Calculated properties

At the DFT (r2SCAN) level, Sc4Pd2Al [R-3m] shows a shear modulus of 23.6 GPa, a Young's modulus of 64.9 GPa, a Poisson ratio of 0.38, a density of 4.98 g/cm³, a hydrostatic bulk modulus of 86.7 GPa and a universal anisotropy index of 2.2.

According to DFT (r2SCAN), Pd6PtAg [Fm-3m] has a shear modulus of 57.7 GPa, a Young's modulus of 156 GPa, a Poisson ratio of 0.36, a density of 12.8 g/cm³, a hydrostatic bulk modulus of 180 GPa and a universal anisotropy index of 0.94.

According to DFT (r2SCAN), Mg2InAlF8 [C2/m] has a shear modulus of 27.1 GPa, a Young's modulus of 65.4 GPa, a Poisson ratio of 0.21, a density of 3.48 g/cm³, a hydrostatic bulk modulus of 30.3 GPa and a universal anisotropy index of 1.5.

According to r²SCAN+rVV10, MgZnTe2 [Pmn21] has a shear modulus of 17.3 GPa, a Young's modulus of 45.9 GPa, a Poisson ratio of 0.33, a density of 4.67 g/cm³, a hydrostatic bulk modulus of 44.4 GPa and a universal anisotropy index of 0.19.

At the DFT (r2SCAN) level, NbRu3Al2 [P4/mmm] shows a shear modulus of 120 GPa, a Young's modulus of 307 GPa, a Poisson ratio of 0.28, a density of 8.77 g/cm³, a hydrostatic bulk modulus of 231 GPa and a universal anisotropy index of 0.12.

At the DFT (r2SCAN) level, LaAu2 [P6/mmm] shows a shear modulus of 16.3 GPa, a Young's modulus of 46.0 GPa, a Poisson ratio of 0.41, a density of 12.1 g/cm³, a hydrostatic bulk modulus of 75.5 GPa and a universal anisotropy index of 1.7.

According to DFT (r2SCAN), Ga2SnO4 [Ama2] has a shear modulus of 24.1 GPa, a Young's modulus of 63.8 GPa, a Poisson ratio of 0.32, a density of 5.12 g/cm³, a hydrostatic bulk modulus of 59.5 GPa and a universal anisotropy index of 3.6.

According to DFT (r2SCAN), Sc3GeS2 [Immm] has a shear modulus of 65.6 GPa, a Young's modulus of 160 GPa, a Poisson ratio of 0.22, a density of 3.99 g/cm³, a hydrostatic bulk modulus of 94.1 GPa and a universal anisotropy index of 0.39.